First-principles data

amorphous InGaZnO4 of low density (5.24 g/cm³), O atom (bonded to 1 In, 1 Ga and 2 Zn; 2.57 Å from the defect) at interstitial H (charge -1; as H on metal; nearest metals Ga at 1.5 Å, Zn at 2.7 Å, Ga at 2.8 Å, Ga at 3.0 Å and In at 3.0 Å) by LAK on r2SCAN geometries (remark: such values missed their lab check; a learned potential made the glass; usually not the lowest form at this charge) → ¹⁷O quadrupole coupling C_Q (eQV_zz/h) -3.73 MHz